r²SCAN+rVV10 gives a loss peak (mostly the bend of OH bonded to Hf and Si) in the infrared difference spectrum (after less before, reacting groups only, field normal to the surface, 20 cm-1 line width) of the step O-HfCl3* + H2 → O-HfHCl2* + HCl (earlier: HfCl4 binds at O-H and loses Cl as HCl) on α-cristobalite SiO2(101) with a single-silanol density of 4.9 nm⁻² (1.6 nm² cell) (remark: not checked against measurements; the product may have lower forms) an infrared (IR) absorption intensity lost per simulation cell, as for one line of the same height of 120 km/mol.